First-principles data

gaseous GeH2(PH3), name: dihydrido(phosphine)germanium; binary-encounter-Bethe (BEB) theory on Hartree-Fock orbitals with an ωB97M-V threshold (remark: not checked against measurements); σ_ion (total, electron impact, 70 eV) 9.63 Å²; σ_ion (total, electron impact, 100 eV) 8.78 Å²; σ_ion (total, electron impact, 200 eV) 6.35 Å²; σ_ion (total, electron impact, 500 eV) 3.46 Å²; σ_ion (total, electron impact, 1000 eV) 2.04 Å²
zinc-blende indium monophosphide (space group F-43m, no. 216), C(P) defect, charge state -1; GGA-PBEsol; carbon–indium distance for the 4 closest indium neighbors 2.24 Å; force constant k of the C–In stretch (4 nearest In atoms) 6.8 eV/Å²
the gas-phase reaction Hf(OEt)4 → Hf(OH)(OEt)3 + C2H4; ωB97M(2)//PBE0-D3(BJ) (remark: not checked against measurements); ΔH‡ (298 K), one step 274.5 kJ/mol
otherwise clean Si(001)-2×1, reaction Cl* + H* → HCl(g) (recombinative desorption) at the two atoms of one dimer (Ge-Cl and Ge-H), 2.36 nm² cell; r2SCAN+rVV10 (remark: not checked against measurements); energy change of reaction, final state = separated products 1.98 eV; reaction energy ΔE before by-product desorption, products adsorbed 1.62 eV; desorption energy of the gas-phase product 0.36 eV
wurtzite-type AlN with zinc substituted on 4.17% and tin on 4.17% of the cation sites, fully relaxed, single Al44Zn2Sn2N48 SQS; r2SCAN+rVV10; mean Z* of Al normal to the c axis 2.54 e; average Born effective charge of Al, ∥ c 2.70 e; mean Z* of Zn normal to the c axis 1.76 e; average Born effective charge of Zn, ∥ c 1.86 e; mean Z* of Sn normal to the c axis 3.14 e; average Born effective charge of Sn, ∥ c 3.47 e
clean Ge(001)-2×1, reaction BCl3(g) → BCl2* + Cl* (dissociative adsorption; the two halves go to neighbouring atoms of two dimers in one row) at whichever two nearby dimer atoms give the lowest path (bare Ge and bare Ge), 2.56 nm² cell; RPBE//r2SCAN+rVV10 (remark: not checked against measurements); precursor-state adsorption energy before reaction (negative = bound) -0.04 eV; reaction energy relative to the separated reactants -0.44 eV
α-cristobalite SiO2 (101) with silanol number α_OH = 4.9 nm⁻² (single silanols), C atom (in C6H19AlN3; bonded to 3 H and N; C-N 1.44 Å; one of 4 alike) of reacted Al(NMe2)3 (turned into C6H19AlN3 (with H from the slab, on O)), coverage = 0.61/nm2; PBEsol ΔSCF on r2SCAN+rVV10 geometries (remark: its lab check passed, but had no case like this; other products may be lower); C 1s BE (vs. E_vac of the adsorbate-free surface, one-point calibration to experiment) 291.14 eV
w-aluminium nitride, C(Al) defect, 1E20 defects/cm3 of charge -1, C relaxes away from the ideal site, no phonon scattering by carriers, direction-averaged; HSE06 (partly with r2SCAN force constants) + T-matrix and Boltzmann transport (remark: the same calculation in r2SCAN missed its lab check on dopants that give free carriers; the defect's scattering is probably a little low); lattice thermal conductivity κ_L at 300 K including only the force-constant perturbation of the defect 175 W m-1 K-1
hexagonal La2O3 (space group P-3m1), vacancy of La, net spin 1 μB at charge 0 and 0 μB at charge -1, in a metastable form at charge -1; HISS (remark: the same atoms are lower as another defect; such values missed their lab check); emission linewidth at 0 K for electron capture by the 0 charge state 0.56 eV
single gas-phase pair of neutral Ag and Ta atoms, energies in the center-of-mass system, collision at zero impact parameter, lowest state found; scalar-relativistic LDA (remark: not checked against measurements; lacks spin-orbit coupling, which matters here); distance of closest approach at 1 eV 1.943 Å; distance of closest approach at 3 eV 1.845 Å; distance of closest approach at 10 eV 1.659 Å; distance of closest approach at 30 eV 1.442 Å; distance of closest approach at 100 eV 1.185 Å
Ge in place of one Ir atom in the top plane of the Ir(111) surface; rev-vdW-DF2 (remark: this method missed its lab check on pure metals); formation energy of substitutional Ge on the Ir site (referenced to the elemental solids) -0.84 eV; E_seg (vs. equivalent site 4.4 Å deep, negative when this site is preferred) -1.47 eV
baddeleyite-type hafnium dioxide, Va(O)-Zr(Hf), charge +2, on the O site with 3 Hf at 2.04 to 2.14 Å, atom: Hf with 6 O at 2.02 to 2.15 Å, 2.3 Å from the defect; HSE06 ΔSCF on r2SCAN geometries (remark: such values missed their lab check, which had only other elements; the frozen core may make Hf's shifts 10 to 20% too large); ΔBE(Hf 4f) vs. defect-free bulk 0.58 eV
pristine (100) surface of TiN, (1-ethyl-1,4-cyclohexadiene)(ethylbenzene)ruthenium adsorbed on a full inhibitor layer of butanethiol (bound by BuSH → C4H9S* + ½ H2; 5.6 per nm²), less one molecule per cell,, 1.78 nm² supercell; r2SCAN+rVV10 (remark: the reference layer relaxed to a lower form); nearest-neighbor distance from the molecule's C to inhibitor H 2.54 Å; Ru height of the precursor above the pristine layer's top heavy atom 3.1 Å; Bader charge of the adsorbate 0.02 e
SiICH3* → CH3* + SiI* on Si-terminated PtSi(011) (lattice parameters b < a < c); rev-vdW-DF2 (remark: this method missed its lab check); activation barrier relative to the adsorbed reactant 1.15 eV
amorphous La2Si2O7, reaction La-O + H2O → La-OH + H-O of one molecule with one La-O bond, at one 2.36 Å bond picked for a low product, with the attacked La bonded to 7 O, and the leaving O to 3 La at angles of 109° and 110° to the bond; PBE0-D3(BJ) on r2SCAN+rVV10 geometries (remark: a learned potential made the glass); theoretical Γ-point band gap of the cell before the molecule is introduced 6.59 eV
Mo (110), bare, bis(ethylbenzene)molybdenum adsorbed on a full inhibitor layer of bis(dimethylamino)dimethylsilane (bound by SiMe2(NMe2)2 → SiC6H17N2* + ½ H2; 2.0 per nm²), 1.54 nm² supercell; optB88-vdW//r2SCAN+rVV10 (remark: not checked against measurements; a structure isn't fully relaxed); adsorption energy of the intact molecule, negative when bound -1.08 eV
alpha-aluminium oxide (space group R-3c, no. 167), La(Al) defect, charge +2, spin 1, about C1 symmetry, nucleus: La with 10 O at 2.13 to 3.02 Å, part of the defect, 4.14 Å from the atom with the most spin; DD-PBE0 on HSE06 geometries (remark: the isotropic part lacks core polarization); isotropic HFCC for lanthanum-139 77.3 MHz; axial component T of the ¹³⁹La A-tensor (A∥ = a_iso + 2T) 20.3 MHz
the gas-phase ion-pair formation e⁻ + TaCl4(SMe) → TaCl3(SMe)⁺ + Cl⁻ + e⁻; PBE0-D3(BJ)//ωB97X-D3(BJ) (remark: not checked against measurements); thermochemical threshold at 0 K 7.01 eV
dissociative electron attachment to gas-phase B(SH)3 forming SH⁻ and B(SH)2; PBE0-D3(BJ)//ωB97X-D3(BJ) (remark: not checked against measurements); thermochemical threshold at 0 K 2.04 eV
MgO (space group Fm-3m), S on O's site, net spin 0 μB at charge +2 and 1 μB at charge +1; DD-r2SCAN (remark: a lower electronic state was found; one vibration describes it poorly; such barriers missed their lab check, and real ones can be far lower); Marcus barrier height for electron trapping at the defect with charge +2 1.50 eV; ΔE_b for hole capture, q = +1 (classical, from potential energy curves along the configuration coordinate) 0.21 eV; nonradiative hole capture barrier in the Marcus approximation, charge state +1 before capture 0.18 eV
splitting of molecularly adsorbed N2 into 2 N adatoms on Al/Ni-terminated NiAl(110); harmonic transition-state theory on RPBE//rev-vdW-DF2 (remark: the reactant is unbound in this method, so this means little); log10 of the forward rate constant in s⁻¹ at 200 °C -13.4; log10 of the forward rate constant in s⁻¹ at 300 °C -9.1; log10 of the forward rate constant in s⁻¹ at 400 °C -6.0
copper (Cu) (space group Fm-3m, no. 225), interstitial oxygen diffusion, P_O2 = 1 bar, hypothetical dilute solution with compound formation suppressed; PBEsol + harmonic transition-state theory on rescaled r2SCAN geometries and vibrations (remark: the same calculation in r2SCAN missed its lab check on diffusivities); log₁₀ of the permeability Φ (atoms m⁻¹ s⁻¹) at 100 °C 6.3; log₁₀ of the permeability Φ (atoms m⁻¹ s⁻¹) at 400 °C 11.5; log₁₀ of the permeability Φ (atoms m⁻¹ s⁻¹) at 800 °C 14.0
loss of SH from SiCl2(SH) to give SiCl2 in the gas phase; CCSD(T)//ωB97X-D3(BJ) (remark: not checked against measurements); D_0 1.96 eV
Ru (0001), bare, reaction TiBr4 → TiBr3* + Br*, 1.01 nm² supercell; optB88-vdW//r2SCAN+rVV10 (remark: r2SCAN+rVV10 missed its lab check on barriers; a higher saddle may lie on the way; other bonds change too); E_TS − E(separated reactants) -3.59 eV
Ge-Ge bond oxidation by aqueous H2O2 in wet etching of germanium (modeled as a GeH(GeH3)F-GeH3 cluster), 1 M etchant, +3 explicit H2O, multi-step oxidation; ωB97M-V/C-PCM//B3LYP-D4 (remark: this method missed its lab check); Gibbs free energy of association of the separated reactants into the reactant complex at 25 °C 41.0 kJ/mol; free energy of the adduct intermediate relative to the isolated reactants at 25 °C 80.4 kJ/mol; Gibbs energy of the second transition state relative to the separated reactants (2 Ge-O bonds form, Ge-Ge breaks and O-O breaks, 25 °C) 135.6 kJ/mol; relative Gibbs energy of the post-reaction complex (25 °C, separated reactants as zero) -335.5 kJ/mol
SiH3I + SiH4 → Si2H6 + HI (silylation, gas phase); PW6B95-D3(BJ)//ωB97X-D3(BJ) (remark: not checked against measurements); ΔH of reaction at 298 K 75.7 kJ/mol
Rh(acac)2 on Rh(111) with 23.5 preadsorbed B atoms per nm², 1.57 nm² cell, acac: acetylacetonate; rev-vdW-DF2 (remark: the surface itself rearranges; the layer rearranges into a higher form than its reference, and a lower one may exist; the layer has a lower arrangement that the search missed; the search may have missed a lower arrangement of the layer); shortest Rh–B bond length between adsorbate and surface 2.06 Å; shortest Rh(adsorbate)–Rh(surface) bond length 2.87 Å; shortest C–B bond length between adsorbate and surface 1.59 Å; shortest O–B bond length between adsorbate and surface 1.39 Å; longest C-C bond length in the adsorbate 1.57 Å; maximum Rh–O bond distance in the adsorbate 2.37 Å
gas-phase reaction GaMe2(OiPr) → GaHMe2 + Me2CO; PBE0-D3(BJ) (remark: not checked against measurements); enthalpy change of the reaction at 298 K 120.3 kJ/mol; reaction entropy at 298 K and 1 bar 171 J/(mol K)
gas-phase reaction Si(NEtMe)4 + HF → SiF(NEtMe)3 + HNEtMe; transition-state theory on r2SCAN-D4//PBE0-D3(BJ) (remark: not checked against measurements; the barrier from the reactants' complex may be much higher); log10 of the reaction frequency per molecule (s⁻¹) in 100 Pa of co-reactant at 200 °C -1.3; log10 of the reaction frequency per molecule (s⁻¹) in 100 Pa of co-reactant at 300 °C -0.8; log10 of the reaction frequency per molecule (s⁻¹) in 100 Pa of co-reactant at 400 °C -0.4
gaseous InMe2(acac)⁺, doublet, cation of: (acetylacetonato)dimethylindium; ωB97X-D3(BJ); ZPE 4.983 eV
gas-phase dissociation Nb(NtBu)Br3 → NbBr3 + NtBu; PBE0-D3(BJ)//ωB97X-D3(BJ) (remark: not checked against measurements; the double hybrid and the other functionals disagree); D_0 5.51 eV
the product complex of the gas-phase abstraction MoO2F2 + SiH3 → MoO2F + SiH3F, doublet; ωB97X-D3(BJ); scissile Mo–F bond distance 2.21 Å; Mayer bond order (MBO) of the Mo–F bond cleaved during the reaction 0.20; r(Si–F) for the bond made in the reaction 1.68 Å; MBO of the Si–F bond that forms in the reaction 0.76